Crystal  Space group  Theory  Magnetic moment per atom [μB per atom]
MnCo2  Fd-3m, no. 227  DFT (r2SCAN)  2.47
PuClF2  Cmcm  r²SCAN+U  1.25
CsGdHgS3  Cmcm, no. 63  r²SCAN+rVV10  0.00
Ba4SbP2  I-42d  r²SCAN+rVV10  0.08
KRhIO6  P312, no. 149  DFT (r2SCAN)  0.11
Ni(SO4)2  C2/m, no. 12  r²SCAN+U+rVV10  0.00
HfNi4Ru  F-43m, no. 216  DFT (r2SCAN)  0.44
VCo2Ni  P4/mmm, no. 123  DFT (r2SCAN)  0.22
YbFeNiGe2  I-4m2, no. 119  DFT (r2SCAN)  0.00
Na3CoO2  P4_2/mnm, no. 136  DFT (r2SCAN)  0.00
Ni5Cu2Zn2  P-1, no. 2  DFT (r2SCAN)  0.17
Ni9Pt2Cu  P4/mmm, no. 123  DFT (r2SCAN)  0.62